Calculated properties

With optB88-vdW//rev-vdW-DF2, we obtain for the reaction CF3CHO* → CF3CO* + H* on Rh(111) (remark: the same calculation in rev-vdW-DF2 missed its lab check) a reaction barrier measured from the adsorbed reactant of 0.33 eV and a saddle-point energy with respect to the gaseous reactant of -0.95 eV.

With r2SCAN+rVV10//rev-vdW-DF2, we obtain for the reaction B2* → 2 B* on Ru(0001) (remark: the same calculation in rev-vdW-DF2 missed its lab check) a reaction barrier measured from the adsorbed reactant of 0.68 eV.

Calculations on the formation of CH$_2$C(C)CH$_2$* and H* from CH$_2$C(CH)CH$_2$* on the Mo/N-terminated β-Mo$_2$N(001) slab with RPBE//rev-vdW-DF2 (remark: the program warned about an electronic state) yield a reaction barrier measured from the adsorbed reactant of 0.21 eV.

With r2SCAN+rVV10//rev-vdW-DF2, we obtain for the elementary step SiHF$_2$* + * → SiF$_2$* + H* on Ir(211) (remark: the same calculation in rev-vdW-DF2 missed its lab check; the saddle is mainly another motion than the bond's breaking) a reaction barrier measured from the adsorbed reactant of 0.06 eV.

Calculations on the reaction (Cp)* → cyclo[CCHCHCHCH]* + H* on Al-terminated θ-CuAl2(001) with optB88-vdW//rev-vdW-DF2 (remark: the same calculation in rev-vdW-DF2 missed its lab check; a much lower path may exist) yield a reaction barrier measured from the adsorbed reactant of 1.34 eV.

Calculations on Mo(NO)* → Mo* + NO* on the Mo(110) surface with r2SCAN+rVV10//rev-vdW-DF2 (remark: the same calculation in rev-vdW-DF2 missed its lab check; a ligand is bound by another atom than usual) yield a reaction barrier measured from the adsorbed reactant of 0.56 eV.

Calculations on I atom transfer from adsorbed SiH$_3$I to the Si-terminated (112) surface of tetragonal WSi$_2$, leaving SiH$_3$* with optB88-vdW//rev-vdW-DF2 (remark: the same calculation in rev-vdW-DF2 missed its lab check) yield a reaction barrier measured from the adsorbed reactant of 0.15 eV and a saddle-point energy with respect to the gaseous reactant of -0.39 eV.

With r2SCAN+rVV10//rev-vdW-DF2, we obtain for the reaction Al(EtCp)I* → AlI* + (EtCp)* on Al/Ni-terminated NiAl(110) (remark: the same calculation in rev-vdW-DF2 missed its lab check) a reaction barrier measured from the adsorbed reactant of 0.52 eV.

With r2SCAN+rVV10//rev-vdW-DF2, we obtain for the reaction CH3C(CH)NCH* → CH2C(CH)NCH* + H* on Si-terminated CoSi2(111) (remark: the same calculation in rev-vdW-DF2 missed its lab check) a reaction barrier measured from the adsorbed reactant of 0.88 eV.

Calculations on the reaction Al(C$_2$H$_5$)$_2$F* → Al(C$_2$H$_5$)F* + C$_2$H$_5$* on Al-terminated γ-TiAl(110) with RPBE//rev-vdW-DF2 yield a reaction barrier measured from the adsorbed reactant of 0.04 eV and a saddle-point energy with respect to the gaseous reactant of -0.57 eV.

Calculations on SiCl$_2$I_ad → SiCl$_2$_ad + I_ad on TiSi$_2$(021) (C49 phase, Si termination, axes b > c > a) with optB88-vdW//rev-vdW-DF2 (remark: the same calculation in rev-vdW-DF2 missed its lab check; the surface itself rearranges; a bond is so stretched that an adsorbate may be little more than its pieces) yield a reaction barrier measured from the adsorbed reactant of 0.38 eV.

With r2SCAN+rVV10//rev-vdW-DF2, we obtain for the dissociation of adsorbed CH$_3$CHNCH$_3$ into adsorbed CH$_3$CNCH$_3$ and H on the Al/Rh-terminated RhAl(110) surface (remark: the same calculation in rev-vdW-DF2 missed its lab check) a reaction barrier measured from the adsorbed reactant of 0.08 eV and a saddle-point energy with respect to the gaseous reactant of -1.21 eV.